Calculated properties

Crystal & Symmetry & Functional & Result \\
\hline
Y2ZnCrO6 & P21/c & PBE+U & length of lattice vector a 5.324 Å; b 5.636 Å; lattice parameter c 9.218 Å; β (conventional cell) 124.2 degrees \\
CoTiAl$_{2}$ & R3m, rhombohedral & PET-OMat-S (machine-learned potential) & E$_{f}$ -0.1 eV/atom \\